PBEsol gives the In₂NTi₂(112̄0) surface in R3̄m (thickness t = 9.4 Å) a specific surface energy of 1.46 J/m^2. LDA gives Mo_Cr (4-fold site) in Cr₅MgSe₈ in I4̄m2 (1 in every 10 substituted) a total magnetic moment per cell of 31.92 Bohr magnetons and a highest spin magnetic moment among all atomic sites of 3.945 Bohr magnetons. HSE06+D3(BJ) gives neutral Va_S (site 3 of 5) in Mo₄S₅SeTe₂ in Pm (24 atoms per supercell, pure elements as reference) (remark: doubtful: it includes the strain energy of another functional's geometry) an E_f of 4.23 eV. PET-OMat-S (machine-learned potential) predicts that CdScTa in Fmm2 has a volume of 20.4 Å³/atom. PBEsol predicts that Pt_Au in Au₂Nb in Cmcm (1 in every 24 substituted) has an average DOS within approximately ±0.4 eV of the Fermi level of 0.618 states/eV per atom. PBEsol gives a (112̄0)-oriented slab of NSc₂Sn (≈10-Å-thick layer with the outermost Sc substituted by Lu, indices in the ordered crystal's lattice basis) an average DOS within approximately ±0.2 eV of the Fermi level of 0.462 states/eV per atom. optB88-vdW predicts that Au₂Pd₉Zn in P4/mmm has an average DOS within approximately ±0.4 eV of the Fermi level of 1.050 states/eV per atom. MACE-MPA-0 (machine-learned potential) predicts that Ti2FeIr2PdGa2 in P-4m2 has a volume of 14.2 Å³/atom. r²SCAN+SOC gives neutral Va_Ca in CaHg₂ in P6/mmm (calculated in a cell of 36 atoms) an average DOS within approximately ±0.4 eV of the Fermi level of 0.444 states/eV per atom. rVV10 predicts that a two-dimensional (2D) nanosheet of Hf₃S₂SeTe₃ in R3 (N = 2 layers) (remark: doubtful) has an E_vac − EF of 4.78 eV. AM05 predicts that the (110) surface of MgSc2Zn in P4mm (8.9 Å film) has an E_vac − EF of 2.64 eV. PBEsol predicts that neutral Va_Pt (3-fold site) in Ca₃Pt₄Si₂ in C2/m (calculated in a cell of 27 atoms) has an average DOS within approximately ±0.4 eV of the Fermi level of 0.488 states/eV per atom. PET-MAD-S 1.6 (machine-learned potential) gives La4AgZn2Al in R-3m a lowest zone-centre optic mode frequency (negative when imaginary) of 50.04 cm⁻¹. LDA predicts that the (100) surface of Cd3Zn2S3Se2 in Imm2 (6.0 Å film) has a calculated minimum direct band gap of 1.395 eV. MACE-MPA-0 (machine-learned potential) gives As₂Ni₇Ta in I4/mmm a compression modulus of 178 GPa. MS-PBEl gives Co_Pd in CuFePdPt in I4̄m2 (1 in every 8 substituted) (remark: doubtful: it includes the strain energy of another functional's geometry) a substitutional energy of 0.38 eV.